DFT results

Task: estimate the DFT (PBE) result for the (110) tetragonal NiFe surface [No. 129] (3.5 Å slab).
Answer: density of states within about 0.2 eV of the Fermi level 1.241 states/eV per atom, spin polarisation near the Fermi level -73.01 % and largest spin moment on one atom 2.858 μB

Task: estimate the PBE+D3(BJ) result for the (0001) hexagonal close-packed potassium metal surface (11.7 Å slab).
Answer: density of states within about 0.2 eV of the Fermi level 0.806 states/eV per atom

Task: estimate the DFT (PBEsol) result for rock-salt zirconium mononitride [No. 225].
Answer: density of states within about 0.2 eV of the Fermi level 0.326 states/eV per atom and mean Fermi velocity 10.38 10⁵ m/s

Task: estimate the DFT (PBEsol) result for IrCoAl2 [P4/mmm].
Answer: density of states within about 0.2 eV of the Fermi level 0.314 states/eV per atom, mean Fermi velocity 3.927 10⁵ m/s, spin polarisation near the Fermi level 14.64 % and largest spin moment on one atom 0.245 μB

Q: What does DFT (PBE) give for the (010) surface of TiNbGe4 [Amm2] (5.6 Å film)?
A: The density of states within about 0.2 eV of the Fermi level is 0.804 states/eV per atom.

Task: estimate the DFT-LDA result for the (110) monoclinic MnRhP$_{4}$ surface [No. 10] (7.3 Å slab) (remark: doubtful).
Answer: density of states within about 0.2 eV of the Fermi level 0.680 states/eV per atom

Task: estimate the DFT (PBEsol) result for the (100) Fe$_{2}$AlB$_{2}$ MAB phase surface (8.7 Å slab).
Answer: density of states within about 0.2 eV of the Fermi level 0.671 states/eV per atom, spin polarisation near the Fermi level -10.92 % and largest spin moment on one atom 1.140 μB

Q: What does DFT (PBE) give for the (11$\bar{2}$0) hexagonal TaWN$_{2}$ surface [No. 187] (7.3 Å slab)?
A: The density of states within about 0.2 eV of the Fermi level is 0.456 states/eV per atom.

Task: estimate the DFT-LDA result for the (100) monoclinic In$_{2}$Al$_{5}$ surface [No. 12] (8.9 Å slab) (remark: doubtful).
Answer: density of states within about 0.2 eV of the Fermi level 0.424 states/eV per atom

Task: estimate the DFT (PBEsol) result for the (0001) hcp metallic lead surface (11.7 Å slab).
Answer: density of states within about 0.2 eV of the Fermi level 0.522 states/eV per atom

Task: estimate the DFT (PBEsol) result for the (110) tetragonal HfZrNbN$_{3}$ surface [No. 107] (8.9 Å slab).
Answer: density of states within about 0.2 eV of the Fermi level 0.360 states/eV per atom

Q: What does optB86b-vdW give for the (001) cubic silicon diphosphide surface (11.4 Å slab)?
A: The density of states within about 0.2 eV of the Fermi level is 0.092 states/eV per atom.